Tl₃Cr₂PaS₆ (thallium chromium protactinium sulfide) (C2/m) | DFT (r2SCAN) | formation energy -1.04 eV per atom